Simulation summary

| crystal | space group | case | method | cell volume per atom [Å3/atom] |
|---|---|---|---|---|
| GeSi9C4 | Cm | +1% biaxial strain in the (100) plane | PET-MAD-S 1.6 (machine-learned potential) | 14.2 |